DFT results

According to PBEsol, MgLi (R-3m) has an atomic volume of 20.9 Å³ per atom.